First-principles data

Rh(CH$_{2}$CHCH)* on Al/Rh-terminated RhAl(110) precovered with 11.9 Al*/nm² (surface cell area 1.01 nm²) was studied in rev-vdW-DF2, where its minimum adsorbate–surface Rh–Al distance equals 2.45 angstrom, its shortest adsorbate-surface Rh-Rh bond length equals 2.99 angstrom, its minimum adsorbate–surface C–Al distance equals 2.01 angstrom, its length of the longest Rh-C bond within the adsorbed species equals 2.39 angstrom, its length of the longest C-H bond within the adsorbed species equals 1.11 angstrom and its r$_{max}$(C–C), adsorbate-internal bonds equals 1.50 angstrom.